With LAK on r2SCAN geometries, we obtain for a Ga atom (neighbours O at 1.81, 1.87, 1.88 and 1.94 Å; nearest metal Ga at 2.89 Å; 2.6 Å from the defect) at an O vacancy (charge +2; the missing O was bonded to 2 In and 1 Ga; nearest metals Ga at 2.6 Å, In at 2.6 Å, In at 2.8 Å, In at 3.2 Å and In at 3.4 Å) in a-InGaO (In:Ga = 2:1) (remark: such values missed their lab check; a learned potential made the glass; includes a lasting rearrangement of the glass) a ⁷¹Ga C_Q of 33.1 MHz and an EFG asymmetry parameter η of 0.27.
Calculations on Ce-substituted Pca2₁ ZrO₂, 12.5% of cation sites (film orientation (111), biaxial strain -2%, one Zr₂₈Ce₄O₆₄ SQS, switching path: uniform, polar ↔ spacer layer swap) with r2SCAN+rVV10 yield a volume per cation site at the transition state of 34.41 Å3 and a calculated VBM–CBM gap (at the transition state) of 2.51 eV.
With r2SCAN, we obtain for a Ga atom (bonded to 4 O; to 5 O without the defect; 2.95 Å from the defect) at interstitial H (charge -1; as a hydroxyl; nearest metals Zn at 2.5 Å, Zn at 2.6 Å, In at 2.8 Å, Ga at 3.0 Å and In at 3.2 Å) in amorphous indium gallium zinc oxide with an atomic ratio of In:Ga:Zn = 2:1:3 (remark: such values missed their lab check; a learned potential made the glass; it may ionize in a larger cell; metals trap two of the electrons, and in HSE06 such forms are almost never as stable as charge +1; includes a lasting rearrangement of the glass) a ⁷¹Ga C_Q of 18.8 MHz and an EFG asymmetry parameter η of 0.55.
Calculations on a Ga atom (bonded to 4 O; 3.07 Å from the defect) at an O vacancy holding one H (charge -1; as H on metal; the missing O was bonded to 2 In, 1 Ga and 1 Zn; nearest metals Ga at 2.1 Å, In at 2.1 Å, Zn at 2.5 Å, In at 2.5 Å and In at 3.6 Å) in amorphous indium gallium zinc oxide with an atomic ratio of In:Ga:Zn = 3:2:1 with LAK on r2SCAN geometries (remark: such values missed their lab check; a learned potential made the glass; metals trap two of the electrons, and in HSE06 such forms are almost never as stable as charge +1; includes a lasting rearrangement of the glass) yield a ⁷¹Ga C_Q of -11.7 MHz.
With RPBE, we obtain for the fcc Cu(111) / 15.1 O atoms per nm² / fcc Cu(111) junction (listed from the bottom up, close-packed rows parallel, the two leads aligned) (remark: the same calculation in r2SCAN missed its lab check; an idealized interface; the parted faces rebuild; a small or negative work is unsure) a work of separation for the easiest cleavage plane of -0.14 J/m^2.
Calculations on the reaction of F⁻ with Si(NH₂)₂-NH in ring Si(NH₂)₂NH(SiH₂NH)₃ in water, cleaving the Si-N bond (cluster model of silicon nitride) (3 extra explicit H2O, [etchant] = 1 M, associative pathway) with ωB97M-V/C-PCM//B3LYP-D4 (remark: this method missed its lab check) yield a ΔG(separated reactants → Si-N cleavage TS3) at 25 °C of 84.2 kJ mol⁻¹ and a Gibbs free energy of the product complex relative to the separated reactants at 25 °C of 8.1 kJ mol⁻¹.
Calculations on W at the Σ3 (111)[1-10] symmetric tilt grain boundary in fcc Ir (one solute atom per 0.77 nm²) with PBEsol (remark: the same calculation in r2SCAN missed its lab check) yield an E_seg at the most favorable segregation site, relative to a substitutional site in bulk Ir (negative if bound) of -0.08 eV.
Calculations on a substrate-free layer, 2.99 nm thick, parallel to the (0001) plane of Ru [P6₃/mmc] (14-atomic-layer slab, ordered F adsorption on the top side at 7.9 × 10¹⁴ atoms/cm², conduction along [11-20] at 300 K, site-projected within atomic spheres) with r2SCAN yield a ballistic conductance projected onto layer 12 from the top, normalized to the total of 6.8 %, a ballistic conductance projected onto layer 13 from the top, normalized to the total of 6.5 % and a ballistic conductance projected onto layer 14 from the top, normalized to the total of 9.5 %.
Calculations on the reaction OH* + MeOH → OMe* + H2O (surface group's replacement) on a-InGaZnO₄ (6.9 OH/nm²) (computational cell spanning 1.16 nm^2) with transition-state theory on HSE06-D3(BJ)//r2SCAN+rVV10 (remark: not checked against measurements; one patch of a glass that a learned potential made; the barrier may be largely the molecule's release from another site; the products lie above the transition state) yield a log10(r/s⁻¹) per free site from the gas at 1 Torr and 100 °C of 1.7, a log10(r/s⁻¹) per free site from the gas at 1 Torr and 200 °C of 1.3, a log10(r/s⁻¹) per free site from the gas at 1 Torr and 300 °C of 1.1, a log10(r/s⁻¹) per free site from the gas at 1 Torr and 400 °C of 0.9, a log10 of the first-order rate constant in s⁻¹ for barrier crossing from the adsorbed state at 100 °C of 2.0 and a log10 of the first-order rate constant in s⁻¹ for barrier crossing from the adsorbed state at 200 °C of 4.0.
With r2SCAN-D4/SMD//B3LYP-D4, we obtain for the aqueous-phase Si–N bond cleavage of Si(OSiH₃)₂(NH₂)–NHSiH₃ (silicon oxynitride cluster) by OH⁻ in the presence of N(CH₃)₄⁺ (associative route in 1 M pre-associated etchant with 3 extra explicit solvent waters) (remark: this method missed its lab check; probably overstates the barrier, as another protonated group would leave first; ωB97M-V's Si-N barriers are far below those from measured etch rates) a Δ‡G at 25 °C (greatest increase from the reactants or any preceding local minimum, counting those off the path) of 44.4 kJ mol⁻¹ and a log10 of the Eyring rate constant per bond (s⁻¹) at 25 °C and 1 M preassociated etchant of 5.0.
With CCSD(T)//ωB97X-D3(BJ), we obtain for the gas-phase dissociative ionization e⁻ + SiI(OMe)3 → Si(OMe)3 + I⁺ + 2 e⁻ (remark: not checked against measurements) a thermodynamic threshold (T = 0 K) of 13.82 eV.
Calculations on SiH₃ on I-covered, Si-terminated TiSi₂(111) (C54 phase, I coverage 6.6 nm⁻²) (periodic surface cell of 1.36 square nanometres) with RPBE//rev-vdW-DF2 (remark: the same calculation in rev-vdW-DF2 missed its lab check on clean surfaces; the surface itself rearranges) yield an E_f (vs. SiH₄(g), H₂(g)) of 0.86 eV and a change in adsorption energy relative to the clean surface (positive = weaker binding) of 0.84 eV.
With r2SCAN+rVV10 on rev-vdW-DF2 geometries, we obtain for an ordered monolayer of the phosphonic acid C11H26NO3P (R-PO(OH)2 → RPO3H* + ½ H2, R = 11-aminoundecyl) on bare RuAl(110) (3.19 molecules per nm², 2 per cell) (remark: this kind of calculation missed its lab check; r2SCAN+rVV10's magnetism here may be an artefact; such changes were mostly too negative) a work function shift ΔΦ on coating of -1.76 eV.
Calculations on the reaction O-H* + Ga(NEt2)3 → O-Ga(NEt2)2* + HNEt2 (first ligand exchange) on hydroxylated β-Ga2O3(010), with 5.8 terminal OH and 5.8 bridging OH per nm² (1.37 nm² cell) with transition-state theory on r2SCAN+rVV10 (remark: this method missed its lab check on barriers; the products lie above the transition state) yield a log₁₀ of the first-order rate constant for reaction from the adsorbed state, in s⁻¹, at 100 °C of 11.8, a log₁₀ of the first-order rate constant for reaction from the adsorbed state, in s⁻¹, at 200 °C of 11.9, a log₁₀ of the first-order rate constant for reaction from the adsorbed state, in s⁻¹, at 300 °C of 12.0 and a log₁₀ of the first-order rate constant for reaction from the adsorbed state, in s⁻¹, at 400 °C of 12.1.
With r2SCAN on r2SCAN+rVV10 geometries, we obtain for a surface Si atom (bonded to Si and 2 Ge, and to Cl of the adsorbate; 0.7 Å below the adsorbate-free surface's top heavy atom) beside intact adsorbed HfCl4 on bare Si₀.₅Ge₀.₅(100) in the p(2×2) buckled-dimer reconstruction (surface concentration Γ = 0.82 nm⁻²) (remark: one random arrangement of the alloy) a Bader charge on Si in the ground state of 0.36 e and a final-state Bader charge of Si, including the core-hole charge of -0.41 e.
With RPBE on r2SCAN+rVV10 geometries, we obtain for a shorted capacitor of wurtzite ZnO (0001) between Ta(110) electrodes (8 cation planes thick, bcc Ta strained to fit the film, single domain) (remark: the same calculation in r2SCAN+rVV10 missed its lab check; an electrode reconstructed; an interface reacted; a band edge is near the Fermi level in r2SCAN+rVV10, so carriers may spill into the film; includes any change in the interface's bonding) an electron barrier with polarization pointing away from the electrode minus that with it pointing toward the electrode of -0.56 eV.